* diamond cubic silicon [#227], (C_Si–N_Si) defect complex, charge 0, spin 1/2, about C3v symmetry, nucleus: Si with 4 Si at 2.35 to 2.40 Å, 3.74 Å from the atom with the most spin, mean of 6 alike: r2SCAN on HSE06 geometries (remark: sensitive to the k-mesh; the isotropic part lacks core polarization) isotropic ²⁹Si hyperfine parameter A_iso -8.82 MHz, axial component b of the ²⁹Si hyperfine tensor (A∥ = a + 2b) -1.68 MHz